First-principles data

Within r2SCAN+rVV10, a film of tetragonal TaAs(001) on ferroelectric orthorhombic HfO2(100) (remark: this method failed a lab check: work of separation) is found to have a work per unit area to separate the interface into two free surfaces of 1.60 J/m^2.